Calculated properties

The Mn_{Ga}–Ge_{Ga} pair in wurtzite GaN (charge +1, spin 2, about C1 symmetry, nucleus: Ga with 4 N at 1.93 to 1.97 Å, 3.18 Å from the atom with the most spin) was studied in PBEsol on HSE06 geometries (remark: the isotropic part lacks core polarization), where its isotropic ⁶⁹Ga hyperfine coupling a equals 21.8 MHz and its axial ⁶⁹Ga hyperfine coupling b (A∥ = a + 2b) equals 1.47 MHz.